DFT results

ωB97M-V//PBE0-D3(BJ) gives the gas-phase reaction Ta(OMe)5 + H2O → Ta(OH)(OMe)4 + MeOH (remark: not checked against measurements; the saddle lies below the separated products; the reactants first form a complex; the barrier from the reactants' complex may be much higher) a single-step enthalpy barrier at 298 K from separated reactants of -20.8 kJ mol⁻¹, an activation Gibbs energy ΔG‡ at 298 K and 1 bar for a single step, with separated reactants as the zero of energy of 29 kJ mol⁻¹, an activation Gibbs energy ΔG‡ at 500 K and 1 bar for a single step, with separated reactants as the zero of energy of 63 kJ mol⁻¹ and an activation Gibbs energy ΔG‡ at 700 K and 1 bar for a single step, with separated reactants as the zero of energy of 97 kJ mol⁻¹. PW6B95-D3(BJ)//ωB97X-D3(BJ) predicts that the vapor-phase conversion of RhCl3 and Si2H6 into RhHCl2 and SiH3SiH2Cl by exchange of ligands (remark: not checked against measurements; a ground state's spin is unsure) has a TS enthalpy relative to isolated reactants (triplet surface, T = 298 K) of -60.8 kJ mol⁻¹.